## splitting of Al(C2H5)F2* into AlF2* + C2H5* on the mixed aluminum/ruthenium-terminated RuAl(110) surface
rev-vdW-DF2 results
aluminum-carbon distance in the activated complex (bond being broken): 2.38 Å
ν‡ (magnitude of the imaginary frequency, fixed slab): 110 cm^-1
Q_ads^TS (Bader, net): 0.00 e
zero-point energy correction to the forward activation energy: -0.02 eV